Computed values

formula; space group; system; method; result; expt.
hafnium monosulfide (HfS); P6₃/mmc, no. 194; -; rev-vdW-DF2; "mass per unit volume 10.20 g/cm3; E_compound − E_competing phases 133 meV per atom; DOS at E_F 0.13 per eV per atom"; -
B4 Co1 Ti1; Pbam, no. 55; -; r²SCAN; magnetization M 0.00 μB per atom; -
Ni2GeO4; Fd-3m; -; r²SCAN; "max. atomic moment 1.65 μ_B; saturation magnetization 0.00 T; E(lowest non-FM order) − E(FM) -5 meV per magnetic atom"; ordered moment 2.2 μB (spinel, for Ni, neutron diffraction)
orange mercury(II) iodide; P4₂/nmc, no. 137; -; r2SCAN+rVV10; "mass per unit volume 6.25 g/cm3; E_compound − E_competing phases 5 meV per atom; cohesive energy (E_coh) 1.54 eV per atom"; HgI2 (α, tetragonal, P42/nmc): density 6.4 g/cm³
Al2 Ni1 Pt1 Si2; P-4m2, no. 115; (100) face, no spin; r²SCAN; electron work function 4.70 eV; -
Ga3 Mg3 N5; P2/m, no. 10; -; a fit to the RPA's screening (on r2SCAN's bands); inverse screening length 1.34 Å⁻¹; -
TaV2P; Cmcm; -; the Boltzmann equation for a metal (r2SCAN, scaled by Ziman's formula, with PBEsol's spin-orbit correction); Ziman resistivity ρ_e-ph at T = 77 K (r²SCAN plus SOC correction, if any) 3.97 uOhm cm; -
Ge1 Ni1 O6 Tl2; P2₁/c, no. 14; -; r2SCAN+U; atomic volume 11.1 Å^3/atom; -